Calculated properties

We ran r2SCAN ΔSCF on r2SCAN+rVV10 geometries on a surface Zn atom (bonded to 3 O, and to F of the adsorbate; 0.1 Å above the adsorbate-free surface's top heavy atom; one of 2 alike) beside the adsorbed product of the step WF6 → WF5* + F* on clean (10-10) surface of wurtzite ZnO (coverage 0.75 × 10¹⁴ cm⁻²) (remark: its lab check passed, but had no case like this; its calibration, in a metal, may not carry over; the product may have lower forms) and found that its Zn 2p3/2 core-level binding energy (CLBE, from the surface's pre-adsorption vacuum level, aligned to one measured peak) is 1026.87 eV.